DFT results

formula; symmetry; system; theory; remark; isotropic hf interaction constant a of ⁶⁹Ga [MHz]; axial hyperfine coupling constant b of ⁶⁹Ga (with A∥ = a + 2b) [MHz]
wurtzite GaN; P63mc; Be on Ga's site next to a vacancy of Ga, charge -1, spin 3/2, about C1 symmetry, nucleus: Ga with 4 N at 1.92 to 1.95 Å, 5.23 Å from the atom with the most spin; HSE06 hybrid DFT; the isotropic part lacks core polarization; -33.7; 0.28